Within PBEsol, a Sb-on-P substitution in Nb4As3P (Cm) (1 in 6) is found to have a substitution energy E_sub of 2.3 eV. Within PBE, a S-on-N substitution in hafnium nitride (P63/mmc) (under -3% of biaxial strain in the (0001) plane, 1 in 18) is found to have a substitution energy E_sub of 3.4 eV. C substituting for N (next to 3 Mg and 2 Sn) in MgSnN2 (P-6m2) (1 in 16) was studied in PBE, where its substitution energy E_sub equals 3.8 eV. Within MACE-MPA-0 (machine-learned potential), Si substituting for As in Nb2AsP (Imm2) (1 in 9) is found to have a substitution energy E_sub of 0.4 eV. An Al-on-Hg substitution (next to 1 Se and 3 Te) in Hg2SeTe (R3m) (1 in 14) was studied in PET-OMAD-S (machine-learned potential), where its substitution energy E_sub equals -1.1 eV. Within PBE, a Zr-on-Ta substitution in TaTi3Si4 (Pmmm) (1 in 4) is found to have a substitution energy E_sub of -0.5 eV. Within MACE-MPA-0 (machine-learned potential), a B substitutional in germanium (1 in 32) is found to have a substitution energy E_sub of 1.1 eV. A Nb-on-Hf substitution (site 1 of 2) in HfSiC2 (Cm) (under -1.5% of biaxial strain in the (11-20) plane (on the ordered crystal's own axes), 1 in 8) was studied in r2SCAN, where its substitution energy E_sub equals 0.7 eV. A Cu-on-Ni substitution in Co3NiSi8 (I4/mmm) (1 in 4) was studied in PBE, where its substitution energy E_sub equals 1.4 eV. Within PBE+D3(BJ), a Ti-on-vanadium substitution in VNbS4 (P-6m2) (1 in 4) is found to have a substitution energy E_sub of -0.8 eV. Within PBEsol, an Y-on-Zr substitution in HZO (Pc) (1 in 4) is found to have a substitution energy E_sub of 2.4 eV. A Mg-on-Fe substitution in FePb2TaO6 (Fm-3m) (1 in 4) was studied in PBEsol (remark: doubtful), where its substitution energy E_sub equals -2.6 eV. Within MACE-MPA-0 (machine-learned potential), an As-on-P substitution (site 2 of 6) in InGaP2 (Cm) (1 in 18) is found to have a substitution energy E_sub of 0.1 eV. Within revPBE, a Cd-on-Al substitution (next to 6 Al, 2 Cu and 3 Ni) in NiCuAl3 (P3m1) (1 in 18) (remark: doubtful: it includes the strain energy of another functional's geometry) is found to have a substitution energy E_sub of 0.9 eV. Within SevenNet-0 (machine-learned potential), Sn substituting for Tl in Tl (P63/mmc) (under -1% of biaxial strain in the (0001) plane, 1 in 36) is found to have a substitution energy E_sub of 0.0 eV. Within SevenNet-l3i5 (machine-learned potential), an I-on-Te substitution in Ge4S2SeTe (Pm) (1 in 4) (remark: doubtful: it includes the strain energy of another functional's geometry) is found to have a substitution energy E_sub of -0.1 eV. Within PBEsol, a Hg-on-Li substitution in NaLiNb2O6 (R3) (1 in 4) (remark: doubtful: it includes the strain energy of another functional's geometry) is found to have a substitution energy E_sub of 4.8 eV. Within LDA, a Ga-on-Ge substitution in GeSi2C2Sn (P3m1) (1 in 4) (remark: doubtful: it includes the strain energy of another functional's geometry) is found to have a substitution energy E_sub of -0.1 eV. Within PBEsol, a Fe-on-Nb substitution in NbNiSi (F-43m) (1 in 8) is found to have a substitution energy E_sub of 0.5 eV. An In-on-Pt substitution (site 1 of 3) in Y3Pt4 (R-3) (1 in 16) was studied in PBEsol, where its substitution energy E_sub equals 2.1 eV. A Sb-on-Si substitution (site 2 of 2) in G-phase V6Ni16Si7 (1 in 7) was studied in optB86b-vdW (remark: doubtful: it includes the strain energy of another functional's geometry), where its substitution energy E_sub equals 2.7 eV. Within PBE+D3, a P-on-S substitution in zinc-blende ZnS (F-43m) (1 in 16) (remark: doubtful: it includes the strain energy of another functional's geometry) is found to have a substitution energy E_sub of 2.4 eV. A Zr-on-Ti substitution in TiNiSi2 (P4/mmm) (1 in 8) was studied in PET-OMat-S (machine-learned potential), where its substitution energy E_sub equals 0.2 eV. Zn substituting for B in calcite-type GaBO3 (R-3c) (1 in 8) was studied in PBE, where its substitution energy E_sub equals 6.1 eV.